| Crystal | Space group | System | Method | Remark | Highest Γ-point phonon frequency [1/cm] |
|---|---|---|---|---|---|
| rhombohedral divanadium trisulfide | R-3c | at a pressure of 6 GPa | r2SCAN | without LO-TO splitting | 460 |
| rhombohedral BaPdAgCd | R3m | - | HSE06 | without LO-TO splitting | 150 |